Simulation summary

* Ca2In3MgZn8 (P-4m2, No. 115): r²SCAN theoretical band gap 0.00 eV
* Hf2S5SeSn (Cm, No. 8), ultrathin sheet, 1 layer: HSE06+D3(BJ) conduction band minimum below the vacuum level 5.30 eV
* In2SeTe (P-3m1, No. 164), ultrathin sheet, 1 layer: LDA (remark: doubtful) valence band maximum below the vacuum level 5.44 eV
* (11-20) AgO2Tl surface (R-3m, No. 166), 6.9 Å film: LDA average DOS within approximately ±0.2 eV of the Fermi level 0.187 states/eV per atom
* HSe2Ta (R3m, No. 160), ultrathin sheet, 2 layers: r²SCAN+D3(BJ) cleavage energy 0.43 J/m2
* Y4CuZn2Ga (R-3m), (11-20) surface, 12.4 Å film: r²SCAN+SOC work function φ 3.58 eV
* HfTi2Sb (Cmcm): LDA average DOS within approximately ±0.2 eV of the Fermi level 0.788 states/eV per atom
* Ag4Zn (C2/m, No. 12), copper at the silver position (Cu_Ag) (next to 8 Ag and 4 Zn), 1 in 28: r²SCAN substitutional energy 0.24 eV
* Ba2GaAl (R3m), neutral Al vacancy, 28-atom cell, from the pure elements: PBEsol formation enthalpy 1.41 eV
* S3TeW2 (P2/m, No. 10), neutral tellurium-on-tungsten antisite defect (Te_W) (next to 5 S and 1 Te), 24-atom cell: rVV10 (remark: doubtful) net spin magnetic moment per cell 0.405 μB, maximum local spin moment 0.093 μB
* Al4InSr2Zn3 (P-4m2, No. 115), neutral aluminum vacancy (V_Al) (site 3 of 3), 30-atom cell: r²SCAN+D3(BJ) average DOS within approximately ±0.4 eV of the Fermi level 0.347 states/eV per atom
* Mn23C6 (Fm-3m), Re substituting for Mn (12-fold site), 1 in 23: PBEsol (remark: doubtful) average DOS within approximately ±0.4 eV of the Fermi level 1.114 states/eV per atom, spin polarization around the Fermi energy 6.25 %, net spin magnetic moment per cell 11.21 μB, maximum local spin moment 1.807 μB
* Ag3AlO6Sc2 (C2/m, No. 12): HISS theoretical band gap 3.94 eV
* (10-11) Mo4VW8 surface (R-3m, No. 166), 3.8 Å film: PBEsol average DOS within approximately ±0.2 eV of the Fermi level 1.181 states/eV per atom
* Fe2Ni (Cmcm), (001) surface, 8.5 Å film: PBEsol mean nearest-neighbour (NN) spacing 2.426 Å, film thickness t from the outermost nuclear positions 6.838 Å, minimum interatomic distance 2.410 Å
* (101) GeSe4Sn surface (P-42c, No. 112), 15.1 Å film: HSE06 valence band maximum below the vacuum level 5.75 eV